DFT results

the reaction Ru(EtCp)(dmpd)* → Ru(EtCp)* + dmpd* on Ru(10-15) precovered with 5.9 O per nm², 1.69 nm² cell, dmpd: 2,4-dimethylpentadienyl by r²SCAN+rVV10//rev-vdW-DF2 (remark: the same calculation in rev-vdW-DF2 missed its lab check on clean surfaces' barriers; the barrier may be far too high, as the path may not begin at the reactant's lowest pose; the layer rearranges into a higher form than its reference, and a lower one may exist; the search may have missed a lower arrangement of the layer; the clean surface was searched harder than the layer) → ΔΔE_TS (covered − clean, each vs. gas phase) 1.88 eV
Ir(Me-amd)(CO)2* → Ir(CH3NC(CH3)NCH2)(CO)2* + H* on Ir(111) with 5.6 CO nm⁻² preadsorbed, 1.61 nm² cell, Me-amd: N,N'-dimethylacetamidinate by rev-vdW-DF2 (remark: this method missed its lab check on clean surfaces' barriers; it binds differently on the clean surface) → ΔΔE_TS (covered − clean, each vs. gas phase) 1.23 eV
(CH3)2NNH2(ads) → N(CH3)2(ads) + NH2(ads) on Mo(110) at an acac precoverage of 2.3 nm⁻², 1.75 nm² cell, acac: acetylacetonate by optB88-vdW//rev-vdW-DF2 (remark: the same calculation in rev-vdW-DF2 missed its lab check on clean surfaces' barriers; the layer has a lower arrangement that the search missed; the clean surface's cell may differ in width) → ΔΔE_TS (covered − clean, each vs. gas phase) 0.74 eV
reaction Rh(acac)(cod)* → Rh(acac)* + cod* on Rh(111) precovered with 10.2 H per nm², 1.57 nm² cell, acac: acetylacetonate, cod: 1,5-cyclooctadiene by RPBE//rev-vdW-DF2 (remark: the clean surface's value is doubtful; only an estimate, as no saddle converged) → ΔΔE_TS (covered − clean, each vs. gas phase) -0.26 eV
reaction Ni(tmeda)Cl2* → Ni(tmeda)Cl* + Cl* on Ni/Si-terminated NiSi(111) precovered with 5.2 Cl per nm², 1.54 nm² cell, tmeda: tetramethylethylenediamine by RPBE//rev-vdW-DF2 (remark: the layer rearranges into a higher form than its reference, and a lower one may exist; the search may have missed a lower arrangement of the layer; may be bound too weakly, as this method favours another spin; it binds differently on the clean surface) → ΔΔE_TS (covered − clean, each vs. gas phase) 1.52 eV
Si3H8* ⟶ SiH3SiHSiH3* + H* on a 8.9 nm⁻² Cl-precovered, Si-terminated IrSi(011) surface (b < a < c), in-plane cell area 1.57 nm² by RPBE//rev-vdW-DF2 (remark: it binds differently on the clean surface; the clean surface's value is doubtful) → ΔΔE_TS (covered − clean, each vs. gas phase) 1.83 eV
the reaction Al(CH3)2Cl* → Al(CH3)2* + Cl* on Al-terminated Al3Ta(110) precovered with 17.2 Al per nm², 1.4 nm² cell by r²SCAN+rVV10//rev-vdW-DF2 (remark: the same calculation in rev-vdW-DF2 missed its lab check on clean surfaces' barriers; the clean surface was searched harder than the layer; the clean surface's value is doubtful) → ΔΔE_TS (covered − clean, each vs. gas phase) 0.39 eV
SiH3CH3* → SiH2CH3* + H* on Si-terminated C54-TiSi2(111) with 17.6 Ti/nm² preadsorbed, in-plane cell area 1.36 nm² by r²SCAN+rVV10//rev-vdW-DF2 (remark: the same calculation in rev-vdW-DF2 missed its lab check on clean surfaces' barriers; the program warned about an electronic state; it binds differently on the clean surface; the clean surface's value is doubtful) → ΔΔE_TS (covered − clean, each vs. gas phase) -1.88 eV